Relaxed structures from a DFT study of Sc on Hf's site next to Ti on Hf's site in HfO2 (Pca21)

They can include metastable forms, forms that only their symmetry keeps from distorting, and reference structures, such as a clean host or a free molecule. Many lattices were held, and may come from another functional. Learned potentials proposed many of the starting structures, and made any amorphous part.

A supercell with the defect (46 Hf, 96 O, 1 Sc and 1 Ti atoms, net moment 1 μB), relaxed in HSE06:
144
Lattice="-5.2461 -10.0602 5.0588 -5.2461 5.0301 -10.1176 5.2461 -5.0301 -10.1176" pbc="T T T"
Hf -0.17 -1.183 -17.684
O -1.436 -4.846 -16.381
O -1.414 0.184 -16.439
O -0.707 -2.173 -15.894
Hf 0.195 -3.843 -15.17
Hf -2.452 -1.17 -15.168
Ti -2.34 -6.05 -15.101
O -3.759 -5.235 -13.956
O -1.213 -4.848 -13.926
O -3.839 -0.194 -13.909
O -1.212 0.184 -13.912
O -1.937 -7.164 -13.428
O -4.537 -2.878 -13.369
O 0.708 -2.861 -13.358
O -1.913 -2.176 -13.368
O -4.558 -7.918 -13.326
Hf -2.794 -8.86 -12.639
Hf -5.414 -6.223 -12.635
Hf -0.172 -6.213 -12.645
Hf -2.799 -3.852 -12.637
Hf 2.454 -3.857 -12.638
Hf -0.173 -1.169 -12.638
Hf -2.805 1.177 -12.637
O -4.03 -10.241 -11.38
O -1.413 -9.871 -11.384
O -4.037 -5.213 -11.398
O 1.208 -5.217 -11.381
O -1.407 -4.843 -11.392
O 3.826 -4.847 -11.368
O -4.032 -0.185 -11.379
O -1.41 0.189 -11.381
O -0.718 -7.214 -10.866
O -5.947 -2.178 -10.854
O -3.329 -7.877 -10.837
O -5.96 -7.211 -10.848
O -3.327 -2.86 -10.834
O 1.944 -2.858 -10.828
O -0.699 -2.172 -10.837
O -3.34 2.193 -10.844
Hf -2.442 -11.229 -10.11
Hf -5.073 -8.882 -10.111
Hf 0.173 -8.894 -10.123
Hf -2.445 -6.195 -10.11
Hf 2.791 -6.22 -10.106
Hf -5.082 -3.861 -10.112
Hf 0.18 -3.854 -10.109
Hf -2.451 -1.173 -10.108
Hf -5.072 1.174 -10.105
O -3.835 -10.245 -8.853
O -1.208 -9.875 -8.861
O -3.822 -5.207 -8.861
O -6.435 -4.885 -8.888
O -1.202 -4.846 -8.856
O -3.836 -0.187 -8.851
O -1.204 0.183 -8.852
O 1.414 -5.214 -8.847
O 4.029 -4.859 -8.842
O -6.455 0.205 -8.818
O -1.915 -12.227 -8.294
O -4.534 -7.881 -8.311
O 0.711 -7.888 -8.312
O -7.166 -7.209 -8.305
O -1.91 -7.204 -8.316
O 3.329 -7.202 -8.297
O -4.549 -2.862 -8.291
O 0.707 -2.854 -8.306
O -7.133 -2.165 -8.345
O -1.919 -2.174 -8.309
O -4.536 2.175 -8.3
Sc -8.025 -3.875 -7.654
Hf -0.146 -11.241 -7.603
Hf -2.794 -8.888 -7.585
Hf 2.443 -8.893 -7.581
Hf -5.428 -6.195 -7.584
Hf -0.173 -6.209 -7.576
Hf -2.804 -3.853 -7.58
Hf 2.438 -3.851 -7.57
Hf -5.461 -1.197 -7.565
Hf -0.178 -1.173 -7.577
Hf -2.797 1.172 -7.584
O 1.25 -10.269 -6.325
O -4.027 -10.246 -6.328
O -1.393 -9.885 -6.33
O -4.035 -5.214 -6.329
O 1.205 -5.213 -6.316
O -9.283 -5.139 -6.298
O -6.65 -4.813 -6.314
O -1.419 -4.844 -6.32
O -4.055 -0.181 -6.318
O -1.42 0.18 -6.319
O -0.624 -12.249 -5.78
O -3.327 -7.892 -5.785
O 1.914 -7.882 -5.785
O -5.957 -7.196 -5.779
O -0.706 -7.216 -5.781
O 1.907 -2.857 -5.775
O -3.379 -2.835 -5.785
O -0.726 -2.181 -5.782
O -3.327 2.174 -5.775
O -8.566 -2.649 -5.692
O -6.06 -2.136 -5.711
Hf -2.433 -11.228 -5.053
Hf -5.072 -8.881 -5.057
Hf 0.196 -8.904 -5.066
Hf -7.693 -6.179 -5.07
Hf -2.452 -6.208 -5.055
Hf -5.095 -3.861 -5.057
Hf 0.126 -13.96 -5.006
Hf 0.167 -3.852 -5.042
Hf -2.453 -1.173 -5.045
O -3.816 -10.248 -3.809
O -1.178 -9.895 -3.802
O -9.072 -5.203 -3.79
O -3.847 -5.212 -3.808
O -6.467 -4.834 -3.786
O -1.219 -4.85 -3.79
O -3.842 -0.188 -3.791
O -1.223 0.194 -3.782
O -1.909 -12.247 -3.267
O -4.537 -7.888 -3.257
O -7.165 -7.203 -3.258
O -1.913 -7.206 -3.256
O -4.546 -2.861 -3.246
O 0.695 -2.867 -3.235
O -1.913 -2.17 -3.244
Hf -2.795 -8.888 -2.527
Hf -5.428 -6.21 -2.525
Hf -0.174 -6.212 -2.523
Hf -2.797 -3.863 -2.524
Hf -0.154 -1.152 -2.514
O -4.037 -10.242 -1.28
O -1.414 -9.877 -1.278
O -4.04 -5.215 -1.275
O -1.407 -4.844 -1.252
O -3.328 -7.89 -0.733
O -5.956 -7.204 -0.721
O -3.332 -2.861 -0.724
O -0.699 -2.162 -0.701
Hf -2.457 -11.225 0.013
Hf -5.062 -8.887 0.023
Hf -2.44 -6.226 0.022
O -3.872 -10.291 1.244
O -3.835 -5.207 1.253
O -4.53 -7.87 1.787
